## amorphous SiO2 with 4.1 OH/nm², inhibitor layer of butylamine (bound by BuNH2 + OH* → C4H10N* + H2O), 1.45 nm² periodic slab, molecular surface concentration 0.7 nm⁻²
r²SCAN+rVV10 results
remark: one patch of a glass that a learned potential made; the slab has a lower form; this layer may not form
absolute energy of the slab's highest occupied level (vs. vacuum): -6.42 eV
conduction-band edge of the slab with respect to the vacuum level: -1.83 eV